monoclinic Eu2ScTaO6 (P2_1/c) was studied in GGA-PBE, where its total magnetic moment per atom equals 0.0 Bohr magnetons per atom. triclinic KVMoO6 (P1) was studied in HSE, where its calculated VBM–CBM gap equals 4.0 eV. GdWO4Cl (C2/m) was studied in r²SCAN, where its enthalpy of formation equals -2.8 eV per atom. Within r2SCAN+U, trigonal Sr3NiNb2O9 (P-3m1) is found to have a mass density of 5.64 g/cc and an E_compound − E_competing phases of -26 meV/atom. Within r²SCAN, monoclinic TlZnPO4 (P2_1) is found to have a total magnetic moment per atom of 0.0 Bohr magnetons per atom. CrV3O6 (R3) was studied in r2SCAN+U, where its enthalpy of formation equals -2.5 eV per atom. Within r²SCAN, monoclinic CrV2O7 (C2) is found to have a maximum magnetic moment on an individual atom of 1.62 μ_B, a magnetisation μ0M of 0.18 T, an unsigned degree of spin polarisation at EF of 100 % and an energy gain of the FM state over the most stable alternative spin configuration of 10 meV per magnetic atom. Within HSE, orthorhombic Mn2SiO4 (Fddd) is found to have a calculated smallest valence-to-conduction band separation at the same k-point of 3.74 eV and a mass density of 4.25 g/cc. Experiment gives Mn2SiO4 (tephroite, Pnma) a density of 4.11 g/cm³.